Simulation summary

Compound & Symmetry & Case & Method & Remark & Result \\
\hline
trigonal Ti2As & No. 157 & substitutional scandium on the titanium site (12-fold site), 1 out of 18 & r²SCAN & - & electronic density of states near the Fermi level (within about 0.4 eV) 0.822 states/eV per atom \\
monoclinic ZrFeCo2 & No. 12 & - & BEEF-vdW & - & electronic density of states near the Fermi level (within about 0.4 eV) 1.092 states/eV per atom; spin polarisation of the electronic states near the Fermi level -41.35 %; largest single-site spin moment (m_max) 2.351 μB \\
hexagonal ZrRu6P4 & No. 187 & neutral phosphorus on the ruthenium site (4-fold site), 33-site supercell & r²SCAN & - & electronic density of states near the Fermi level (within about 0.4 eV) 0.387 states/eV per atom \\
L11 PtCu & No. 166 & - & HSE & - & electronic density of states near the Fermi level (within about 0.4 eV) 0.302 states/eV per atom \\
tetragonal ZrMnGe2 & No. 129 & - & DFT-LDA & - & electronic density of states near the Fermi level (within about 0.4 eV) 0.518 states/eV per atom; spin polarisation of the electronic states near the Fermi level 1.37 % \\
Ti3Se4 & P63/m & Br substituting for Se (4-fold site), 1 in 16 & HSE & - & electronic density of states near the Fermi level (within about 0.4 eV) 0.371 states/eV per atom \\
tetragonal SrPd4In6 & No. 121 & - & GGA-PBEsol & - & electronic density of states near the Fermi level (within about 0.4 eV) 0.449 states/eV per atom; Voigt–Reuss–Hill shear modulus 31.38 GPa; isotropic Young's modulus in the Voigt–Reuss–Hill (VRH) scheme 84.01 GPa; C11 134.8 GPa; C12 56.75 GPa; C13 62.83 GPa \\
monoclinic La2RhAl4Ge2 & No. 12 & neutral germanium-site vacancy, 36-site supercell & r²SCAN & - & electronic density of states near the Fermi level (within about 0.4 eV) 0.423 states/eV per atom \\
tetragonal PtPd4Ni4 & No. 139 & - & r2SCAN+rVV10 & - & electronic density of states near the Fermi level (within about 0.4 eV) 1.061 states/eV per atom; spin polarisation of the electronic states near the Fermi level -71.62 %; largest single-site spin moment (m_max) 1.000 μB \\
NbMo8 & I4/mmm & neutral Nb-on-Mo antisite (next to 8 Mo), 27-atom cell & HSE & - & electronic density of states near the Fermi level (within about 0.4 eV) 0.441 states/eV per atom \\
tetragonal BaGa3Si & No. 107 & neutral silicon on the gallium site (4-fold site), 45-site supercell & r2SCAN+SOC & - & electronic density of states near the Fermi level (within about 0.4 eV) 0.253 states/eV per atom \\
TiTa2NbCo8 & Pmm2 & neutral Ti-on-Ta antisite (next to 12 Co, 2 Ta and 2 Ti), 24-atom cell & TM & - & electronic density of states near the Fermi level (within about 0.4 eV) 1.469 states/eV per atom; spin polarisation of the electronic states near the Fermi level -22.67 %; cell spin magnetic moment 8.093 μB; largest single-site spin moment (m_max) 0.716 μB \\
monoclinic V2Se3 & No. 12 & neutral selenium-site vacancy (site 1 of 3), 30-site supercell & r2SCAN+D3(BJ) & doubtful & electronic density of states near the Fermi level (within about 0.4 eV) 0.311 states/eV per atom; spin polarisation of the electronic states near the Fermi level 5.05 %; cell spin magnetic moment 2.007 μB; largest single-site spin moment (m_max) 1.914 μB \\
trigonal VSn4S5Se5 & No. 156 & neutral tin-site vacancy (site 3 of 4), 45-site supercell & BEEF-vdW & - & electronic density of states near the Fermi level (within about 0.4 eV) 0.456 states/eV per atom; spin polarisation of the electronic states near the Fermi level 24.37 %; cell spin magnetic moment 6.337 μB \\
cubic Pd7Au & No. 225 & substitutional platinum on the palladium site (next to 2 Au and 10 Pd), 1 out of 28 & GGA-PBEsol & - & electronic density of states near the Fermi level (within about 0.4 eV) 1.531 states/eV per atom \\
tetragonal ZrIrGa5 & No. 123 & neutral iridium on the gallium site (11-fold site), 28-site supercell & r²SCAN & - & electronic density of states near the Fermi level (within about 0.4 eV) 0.318 states/eV per atom \\